Calculated properties

ZrTiPd2Si2 in P-4m2, P-4m2 order with 67% unlike pairs by PET-OMat-S (machine-learned potential) => energy per atom referenced to the P$\bar{4}$m2-ordered phase with 100% unlike pairs 336.5 meV atom⁻¹
C$_{16}$H$_{10}$ZnN$_4$O$_2$ in P$\bar{1}$, uniaxial strain ε = -1.2% along [100] by RS-DDH => calculated direct band gap 4.602 eV
In$_2$BNAs$_2$ in Imm2 by PBEsol => ΔH$_f$ 0.0 eV per atom
Ba$_3$FeSn$_2$O$_9$ in P$\bar{3}$m1, at 5 GPa by AM05 => volume per atom 13 Å3/atom